TaNi$_6$Cu$_5$ (P2/m, monoclinic) by SevenNet-l3i5 (machine-learned potential) -> ΔE$_f$ -0.10 eV/atom
Zr$_4$Zn$_2$S (C2/m, monoclinic) by PET-OMAD-S (machine-learned potential) -> ΔE$_f$ -0.68 eV/atom
UNiB4 (I4/mmm) by PBEsol -> unit-cell parameter a 7.392 Å, c lattice constant 8.425 Å
NbWV$_2$S$_8$ (P3m1, trigonal), $\mathrm{Ta_{Nb}}$, sublattice concentration 1/4 by r2SCAN -> density of states within about 0.4 eV of the Fermi energy 0.254 states/eV per atom, spin polarization near the Fermi level -39.20 %, net spin magnetic moment per cell 10.64 μ_B, largest on-site spin moment 0.973 μ_B
Sr2SnF8 (C2/m), Nb substituting for Sn, 1 in 4 by HSE06 -> substitutional energy -2.91 eV
ScNiGa (Imma) by PBEsol+DMFT -> calculated band gap E$_g$ 0.00 eV
ilmenite-type NiTiO$_3$, $\mathrm{Au_{Ti}}$, sublattice concentration 1/8 by HSE06 (remark: doubtful) -> calculated widest band gap in the vicinity of the Fermi level 1.151 eV
BaCa2Ti2H14 (I4/mmm), neutral H vacancy (2-fold site), 38-atom cell, from the pure elements by LDA (remark: doubtful: it includes the strain energy of another functional's geometry) -> formation energy 1.22 eV
Ca$_2$Mn$_2$P$_2$N (C2/m, monoclinic), (0 1 0) surface, 7.4 Å thick film by r2SCAN (remark: doubtful) -> density of states within about 0.2 eV of the Fermi energy 0.332 states/eV per atom, spin polarization near the Fermi level -38.45 %, largest on-site spin moment 3.045 μ_B
MgBiS2Br (C2/m) by PET-OMat-S (machine-learned potential) -> ΔE$_f$ -0.96 eV/atom
MgNb$_2$Rh$_3$ (P4/mmm, tetragonal) by PET-MAD-S 1.6 (machine-learned potential) -> ΔE$_f$ -0.49 eV/atom
Hf$_3$S$_2$Te$_4$ (P3m1, trigonal) by LDA (remark: doubtful) -> density of states within about 0.4 eV of the Fermi energy 0.250 states/eV per atom
Sc$_4$SiAsS$_2$ (P2/m, monoclinic), $\mathrm{V_{Si}}^{0}$, 32-atom supercell, referenced to the pure elements by HSE06 (remark: doubtful: it includes the strain energy of another functional's geometry) -> formation energy 1.93 eV
NbRh2Al3 (P4/mmm) by r2SCAN+SOC -> density of states within about 0.4 eV of the Fermi energy 0.353 states/eV per atom
orthorhombic KNbO$_3$, $\mathrm{Si_{O}}$ (6-fold site), sublattice concentration 1/18 by HSE06 -> calculated energy of the lowest unoccupied state relative to the highest occupied state 1.294 eV, net spin magnetic moment per cell 2 μ_B
YPd4Zn8 (C2/m), neutral Pd vacancy (site 2 of 2), 26-atom cell, from the pure elements by PET-OMat-S (machine-learned potential) -> formation energy 1.73 eV